Calculated properties

| formula | case | method | angle between the forming bond and the leaving-group bond [degrees] |
|---|---|---|---|
| the first transition state in the aqueous cleavage of the Zr-O bond of Zr(OH)3-OZr(OH)3 (a cluster model of ZrO2) by Cl⁻ | 3 further explicit waters, etchant at 1 mol/L, a path on which the metal first binds the new group; at this point: Zr-Cl forms | B3LYP-D4/C-PCM | 97 |